Calculated properties

formula	space group	theory	calculated band gap [eV]
monoclinic Sc2Si2O7	P2_1/c	r²SCAN	5.27